Within PBE+D4, bcc Bi (remark: doubtful) is found to have an E − E(Cmce) of 41.95 meV/atom. CoSi₂ (I4/mmm) was studied in PET-OMat-S (machine-learned potential), where its E − E(Cmce) equals 307.2 meV/atom. Within non-SCC DFTB (tight binding), α-quartz SiO₂ (P3₂21) is found to have an E − E(Cmce) of -19.00 meV/atom. Within LDA, SnO (Fm3̄m) (remark: doubtful: it includes the strain energy of another functional's geometry) is found to have an E − E(Cmce) of 337.0 meV/atom. Within PBEsol, Ga-II (I4̄3d) (remark: doubtful) is found to have an E − E(Cmce) of 1.98 meV/atom.